Al(CH3)3* on Mo(321) at an acac precoverage of 1.8 nm⁻², 1.67 nm² cell, acac: acetylacetonate / r²SCAN+rVV10//rev-vdW-DF2 (remark: the same calculation in rev-vdW-DF2 missed its lab check on clean surfaces; an adsorbed state may be short-lived; it may split as it lands; the layer has a lower arrangement that the search missed; the clean surface's cell may differ in width) / E_ads − E_ads(clean surface), positive if weaker: 0.37 eV
CH3O adsorbed on Ru(0001) precovered with 1.9 (MeCp) per nm², 1.59 nm² cell / r²SCAN+rVV10//rev-vdW-DF2 (remark: the same calculation in rev-vdW-DF2 missed its lab check on clean surfaces; the clean surface's cell may differ in width) / E_ads − E_ads(clean surface), positive if weaker: 0.11 eV
CH3CH2OH coadsorbed with EtCp on Ir(111) (EtCp preadsorbed at 1.9 nm⁻²), in-plane cell area 1.61 nm² / optB88-vdW//rev-vdW-DF2 (remark: the same calculation in rev-vdW-DF2 missed its lab check on clean surfaces; the clean surface's cell may differ in width; it binds differently on the clean surface) / E_ads − E_ads(clean surface), positive if weaker: 0.02 eV
SiH3SiH2 adsorbed on Rh(211) precovered with 1.7 acac per nm², 1.78 nm² cell, acac: acetylacetonate / rev-vdW-DF2 (remark: this method missed its lab check on clean surfaces; an adsorbed state may be short-lived; the clean surface was searched harder than the layer; the clean surface's cell may differ in width) / E_ads − E_ads(clean surface), positive if weaker: 1.00 eV
Cu(Me-amd) adsorbed on Al-terminated θ-CuAl2(001) precovered with 6.8 CH3 per nm², 1.46 nm² cell, Me-amd: N,N'-dimethylacetamidinate / r²SCAN+rVV10//rev-vdW-DF2 (remark: the same calculation in rev-vdW-DF2 missed its lab check on clean surfaces; the surface itself rearranges; the layer rearranges into a higher form than its reference, and a lower one may exist; an adsorbed state may be short-lived) / E_ads − E_ads(clean surface), positive if weaker: 0.53 eV
MoBr4 on silicon-terminated tetragonal MoSi2(112) with a pre-existing CH3 coverage of 6.5 per nm², in-plane cell area 1.24 nm² / r²SCAN+rVV10//rev-vdW-DF2 (remark: the same calculation in rev-vdW-DF2 missed its lab check on clean surfaces; the surface itself rearranges; the layer rearranges into a higher form than its reference, and a lower one may exist; an adsorbed state may be short-lived; it may split as it lands; the layer has a lower arrangement that the search missed; may include a further rebuilding of the surface; it binds differently on the clean surface) / E_ads − E_ads(clean surface), positive if weaker: 2.89 eV